First-principles data

When Pt3NiSi4 (Cmc2_1) (-3% biaxial strain in the (001) plane, other dimensions held) is calculated with DFT (PBE), the electronic DOS in a window of about ±0.4 eV centered on the Fermi energy is 0.243 states/eV per atom.

When TaRuSe4 (P21/c) is calculated with DFT (PBEsol), the electronic DOS in a window of about ±0.4 eV centered on the Fermi energy is 0.593 states/eV per atom.

When W2MoReS8 (P-6m2) (+3% shear strain between [1-100] and [0001]) is calculated with r2SCAN meta-GGA, the electronic DOS in a window of about ±0.4 eV centered on the Fermi energy is 0.205 states/eV per atom, the spin polarisation near the Fermi level is 45.77 % and the maximum local spin moment is 0.728 μ_B.

When Pb2CuB2O6 (R-3m) (at 12 GPa) is calculated with r2SCAN meta-GGA, the electronic DOS in a window of about ±0.4 eV centered on the Fermi energy is 0.185 states/eV per atom, the spin polarisation near the Fermi level is -99.96 % and the maximum local spin moment is 0.706 μ_B.

When bct tin (I4/mmm) is calculated with WC, the electronic DOS in a window of about ±0.4 eV centered on the Fermi energy is 0.547 states/eV per atom.

We ran r2SCAN meta-GGA on ZrTa3Si2 (Pmc21) and found that its electronic DOS in a window of about ±0.4 eV centered on the Fermi energy is 0.540 states/eV per atom.

We ran revTPSS on Hf3Ni2Si3 (Cmcm) (+1.6% biaxial strain in the (010) plane) and found that its electronic DOS in a window of about ±0.4 eV centered on the Fermi energy is 0.536 states/eV per atom.

When ordered PtIn1.25Ga0.75 (P-43m) is calculated with DFT-LDA (remark: doubtful), the electronic DOS in a window of about ±0.4 eV centered on the Fermi energy is 0.373 states/eV per atom.